DFT results

| Formula | Space group | Theory | ΔEf [eV per atom] |
|---|---|---|---|
| Cs₂MoS₄ | #62 | r2SCAN+rVV10 | -1.19 |